First-principles data

- Heusler Ni2TiIn, r2SCAN lattice parameters and atomic positions: r²SCAN (remark: the lattice has imaginary phonons at 295 K in one or more functionals) areal ballistic conductance for transport normal to the (001) plane 0.658 ×10¹⁵ S/m², areal ballistic conductance for transport normal to the (110) plane 0.727 ×10¹⁵ S/m², areal ballistic conductance for transport normal to the (111) plane 0.776 ×10¹⁵ S/m²
- free pair of neutral lanthanum and thallium atoms, lowest-energy spin-unrestricted solution found: scalar-relativistic MP2 (remark: unlike r2SCAN's) net number of unpaired spins at a separation of 1 Å 2, net number of unpaired spins at a separation of 2.4 Å 0.00
- absorbed moisture (a single H2O, molecular or as two -OH groups) in amorphous indium-gallium-zinc oxide with a metal atom ratio of 3:1:2, at a site beside a void where it rests at charge 0 as two hydroxyls, with O bonded to Zn at 2.05 Å, In at 2.23 Å, In at 2.36 Å, and O bonded to In at 2.07 Å, In at 2.15 Å, Fermi level at the conduction band minimum, against water vapour: HISS (remark: a learned potential made the glass; not checked against measurements, and a related check on crystals missed; without dispersion; one site in one model) defect formation energy E^f[X^q] for q = 0 -0.85 eV
- H-segregated Mo(110)/Ru(0001) coincidence interface, site: most stable interstitial, area per solute: 1.05 nm², matched surface cells: 15:16, rotation: 24.7°, Ru strain: 3% and 0.9%: r²SCAN (remark: not checked against measurements; an idealized interface, with no sites tried inside the Ru) energy of the segregated solute minus that of the solute on an interstitial site in bulk Mo -0.51 eV
- gas-phase oxidative addition Ir(C2H4)(acac) + H2O → IrH(C2H4)(acac)(OH), acac: acetylacetonate: ωB97X-D3(BJ) Hirshfeld atomic charge on iridium in reactant 1 0.18 e, r(O-H) for the reacting bond of reactant 2 0.96 Å, O–H Mayer bond order in the second reactant (reacting bond) 1.00, charge on the oxygen centre in the second reactant by Hirshfeld partitioning -0.33 e
- substitutional nitrogen on the sulfur sublattice of an unsupported 2H-WS2 monolayer at 2% tensile biaxial strain: rev-vdW-DF2 (remark: such values missed their lab check) E(+/0) - E_VBM -0.14 eV, E_CBM - E(+/0) 1.59 eV, (+1/0) charge transition level relative to the vacuum level -6.00 eV, E(0/−) - E_VBM 0.78 eV, E_CBM - E(0/−) 0.67 eV, (0/-1) charge transition level relative to the vacuum level -5.09 eV
- the reaction BH3* → BH2* + H* on Rh(111) precovered with 4.0 Cl per nm², 1.01 nm² cell: RPBE//rev-vdW-DF2 (remark: any barrier to entering the layer is left out) saddle-point energy with respect to the gaseous reactant -1.55 eV
- the aqueous cleavage of the Si-O bond of Si(OH)3-OSi(OH)3 (a cluster model of SiO2) by HF2⁻, 1 further explicit water, etchant at 1 mol/L, associative path: r2SCAN-D4/SMD//B3LYP-D4 (remark: this method missed its lab check; with so few waters the separated reactants lie too high, so the etchant seems too reactive) overall free-energy barrier ΔG‡ (25 °C, largest climb from the reactants or any earlier minimum) 42.6 kJ/mol, log10 k (Eyring, per bond, k in s⁻¹, 25 °C, 1 M etchant) 5.3
- surface dissociation step CHNH2* + * → CHNH* + H* on Co/Si-terminated CoSi2(110): harmonic transition-state theory on optB88-vdW//rev-vdW-DF2 (remark: the same calculation in rev-vdW-DF2 missed its lab check on barriers) lg(k_fwd/s⁻¹) at 200 °C 4.7, lg(k_fwd/s⁻¹) at 300 °C 6.1, lg(k_fwd/s⁻¹) at 400 °C 7.2, log10 k_b (s⁻¹ per site, unit coverages) at 300 °C 3.1
- amorphous HfO2 with 6.7 OH per nm², reaction HfCl4 → HfCl3* + Cl* at a full inhibitor layer of butanethiol (bound by BuSH + OH* → C4H9S* + H2O; 3.3 per nm²), 1.19 nm² cell: r2SCAN+rVV10 (remark: not checked against measurements; an unconfirmed saddle; one patch of a glass that a learned potential made) transition-state energy relative to the separated reactants -0.91 eV, reaction barrier from the adsorbed state 0.59 eV, shift of the transition-state energy by the inhibitor, inhibited less uninhibited surface, each at its best site 1.36 eV
- amorphous In-Zn-O with In:Zn = 1:1, O atom (bonded to 2 In and 2 Zn; 3.30 Å from the defect) (the higher in shift of 2 such) at interstitial H (charge -1; as a hydroxyl; nearest metals In at 2.3 Å, In at 2.7 Å, Zn at 2.8 Å, In at 2.8 Å and Zn at 3.0 Å): r²SCAN (remark: not checked against measurements; a learned potential made the glass; it may ionize in a larger cell; metals trap two of the electrons, and in HSE06 such forms are almost never as stable as charge +1; includes a lasting rearrangement of the glass; without the cell's charged background, about 0.2 eV higher per unit of positive charge; with the core hole its sign may differ) O 1s binding energy shift without final-state effects, relative to the O average in the defect-free film 0.17 eV, O 1s binding energy shift in the initial-state approximation, relative to the same atom without the defect 0.02 eV
- Na single atom on a free-standing 1H-TaS2 monolayer with a single O-for-S substitution in the top S layer: rev-vdW-DF2 (remark: the same calculation in r2SCAN+rVV10 missed its lab check) binding energy at the most stable site, relative to the free atom (positive = bound) 3.19 eV, ΔE_TS for atom permeation, referenced to the gas-phase atom 1.90 eV, ΔE at the most stable site vs. bulk Na -2.18 eV, transition-state energy for passing through the sheet, relative to bulk Na 2.92 eV, relative energy of the deepest site (zero: adatom on pristine sheet) -0.17 eV, energy of the penetration transition state referenced to the adatom on the pristine sheet 4.92 eV
- Al0.83Sc0.17N in the rock-salt (B1) structure with O replacing 6.25% of the anions and 2.08% of the cation sites left vacant for charge compensation, zero stress, one Al39Sc8N45O3 special quasirandom structure (SQS): r²SCAN (remark: not checked against measurements) a-axis lattice constant 4.129 Å
- alpha-quartz SiO2, Na_i, N↑ − N↓ equivalent to 1 μB at q = 0 and 0 μB at q = -1, higher-lying local minimum at q = 0: r²SCAN (remark: one charge is never the lowest (negative U); such energies were too low in their lab check) vertical photoionization energy for electron emission from charge state -1 4.58 eV, vertical photoluminescence energy for hole capture at charge -1 2.03 eV
- pseudomorphic V on Ta(110): rev-vdW-DF2 (remark: the same calculation in r2SCAN+rVV10 missed its lab check on wetting) energy per atom to add ML 1, referenced to strain-free bulk metal (negative if wetting) 0.23 eV, ΔE per atom for adding monolayer 2 from unstrained bulk metal -0.01 eV, ΔE per atom for adding monolayer 3 from unstrained bulk metal 0.12 eV, surface energy change Δγ at 1 ML, with the film metal referenced to its bulk 0.49 J/m2, subsurface burial energy of the first monolayer, per atom (negative if burial is favored) -0.10 eV
- otherwise H-passivated Ge(111) surface, reaction CH3* + H* → CH4(g) (recombinative desorption) at two neighbouring top atoms (Ge-CH3 and Ge-H), slab model with a 1.25 nm² lateral cell: r2SCAN+rVV10 d(C–H) at the TS (bond formed) 1.44 Å, TS bond length of the Ge–C bond that is cleaved 2.24 Å, TS bond length of the Ge–H bond that is cleaved 1.91 Å, ν_i(TS), lower bound 1318 cm-1
- dissociative electron ionisation of an isolated HCOF molecule into FCO⁺, atomic hydrogen and 2 outgoing electrons: B2GP-PLYP-D3(BJ)//ωB97X-D3(BJ) (remark: not checked against measurements) minimum energy thermochemically required for the reaction at 0 K 13.55 eV
- amorphous In-Ga-Zn oxide (In:Ga:Zn = 1:2:1), O atom (neighbours Ga at 1.89 Å (which has 4 O), Zn at 1.95 Å (4 O), Zn at 1.99 Å (4 O); 2.45 Å from the defect) with the most spin in its sphere at interstitial H (charge 0; as H on metal; nearest metals Zn at 1.6 Å, Ga at 2.6 Å, Zn at 3.2 Å, Ga at 3.4 Å and In at 3.4 Å): r²SCAN (remark: a learned potential made the glass; the structure isn't a minimum in HSE06; this form is never the stable one in HSE06) contact hyperfine parameter for O-17 -69.0 MHz, ¹⁷O hyperfine tensor eigenvalue closest to zero -23.0 MHz, intermediate-magnitude principal value of the ¹⁷O hyperfine tensor -24.0 MHz, ¹⁷O hyperfine principal value (largest in magnitude) -159 MHz
- CH2NH(ads) → CH2N(ads) + H(ads) on the Ni(111) surface: harmonic transition-state theory on optB88-vdW//rev-vdW-DF2 (remark: the same calculation in rev-vdW-DF2 missed its lab check on barriers) lg(k_fwd/s⁻¹) at 200 °C 7.0, lg(k_fwd/s⁻¹) at 300 °C 8.1, lg(k_fwd/s⁻¹) at 400 °C 8.9, log10 k_b (s⁻¹ per site, unit coverages) at 300 °C 2.6, log10 of the reaction probability per incident gas molecule at 300 °C 0.0
- gaseous MoO2Cl2(SMe2), name: dichloro(dimethyl sulfide)dioxomolybdenum: ωB97M-V//ωB97X-D3(BJ) energy of the rearranged cation relative to the cation at the neutral geometry -1.85 eV, ΔE for anion relaxation from the neutral equilibrium structure -0.51 eV
- N on O's site in amorphous In-Ga-Zn oxide (In:Ga:Zn = 5:1:3), charge +1, as N bonded to an O, with O bonded to In at 2.22 Å, In at 2.26 Å, Zn at 2.37 Å, and N bonded to Ga at 1.87 Å, Zn at 1.93 Å, In at 2.24 Å: r²SCAN (remark: a learned potential made the glass) O–N bond distance 1.533 Å, highest harmonic vibrational frequency of the defect atoms (host fixed) 780 cm-1, Bader effective charge of that O -0.90 e, Bader effective charge of that N -0.93 e
- tetragonal (P42/nmc) HfO2 with Ce on 18.8% of the cation sites, stress-free, one quasi-random Hf26Ce6O64 cell: HSE (remark: not checked against measurements; the tetragonal cell is distorted, and is tetragonal only on average) computed bandgap (counting any defect levels) 3.92 eV
- HfZrO4 in Pc, Ga on Hf's site, net spin 0 μB at charge -1 and 1 μB at charge -2: HISS (remark: one charge is never the lowest (negative U); from an extrapolated curve; such barriers missed their lab check, and real ones can be far lower) classical e⁻ capture barrier (CCD curve crossing, q_initial = -1) 0.27 eV, Marcus barrier for electron capture in charge state -1 0.24 eV
- rearranged clean β-Ga2O3(010) + 0.7 adsorbed HF per nm², periodic surface cell, 1.37 nm² in area: r2SCAN+rVV10 (remark: a rebuilt layer, which a real surface needn't reach) vacuum-level shift ΔE_vac from the unmodified surface, with the slab-interior potential as reference -0.29 eV
- the Σ3 (111)[1-10] symmetric tilt grain boundary in L12 Al3Sc: GGA-PBEsol (remark: not checked against measurements) work of separation 2.74 J/m2
- the reaction NH3* + Cl* → NH2* + HCl* on Al/Ni-terminated NiAl(110): RPBE//rev-vdW-DF2 reaction barrier referenced to the separately adsorbed reactants 1.43 eV
- isolated neutral Cd–Cd atom pair, lowest-energy state found, with respect to the isolated atoms: scalar-relativistic MP2 (remark: not checked against measurements) two-body interaction energy at 3 Å separation -0.028 eV
- second transition state in the aqueous cleavage of the Si-Ge bond of Si(OSiH3)3-GeH3 (a cluster model of SiGe under its native oxide) by F⁻, 3 further explicit waters, etchant at 1 mol/L, associative path; at this point: Si-Ge breaks: B3LYP-D4/C-PCM internuclear distance of the scissile Si–Ge bond to the leaving group 2.928 Å, absolute value of the imaginary frequency 88 cm-1
- monoclinic (P21/c) Hf0.5Zr0.5O2 with La on 6.25% of the cation sites, Ti on 3.12% of the cation sites and compensating vacancies on 1.56% of the O sites, stress-free, one quasi-random Zr15Hf14La2TiO63 cell: r2SCAN+rVV10 ECN(La) 6.6, average length of bonds to La 2.371 Å, ECN(Hf) 6.6, average length of bonds to Hf 2.127 Å, ECN(Zr) 6.6, average length of bonds to Zr 2.141 Å
- homogeneous gas reaction in which Ru(C6H6) oxidatively adds HI to afford RuH(C6H6)I: PBE0-D3(BJ)//ωB97X-D3(BJ) (ωB97X-V for some structures) (remark: the same calculation in ωB97M-V missed its lab check on activation energies) transition-state enthalpy relative to the separated reactants at 298 K for the triplet pathway -68.7 kJ/mol
- Li2PdAl in F-43m: r²SCAN (remark: not checked against measurements) open-sheet share of the Fermi surface area 79 %, closed hole pockets, proportion of FS area 21 %
- a C dangling bond (backed by three Si) with added H near the interface of SiO2 on 4H-SiC(11-20), 0.9 Å into the 4H-SiC from interface 1: HISS (remark: one site in one model; a lower structure may be missing; the same calculation in HSE06 missed its lab check) hydrogen binding energy (positive when bound, relative to the free atom) for a charge-conserving reaction at q = 0 4.49 eV, binding energy with respect to free atomic hydrogen (positive when bound) for E_F at the valence band edge of 4H-SiC 4.49 eV, hydrogen binding energy referenced to the isolated atom (Fermi energy at the center of the 4H-SiC bandgap, positive if favorable) 4.49 eV, E_bind(H) (isolated-atom reference, exothermic positive, E_F = E_CBM of 4H-SiC) 3.15 eV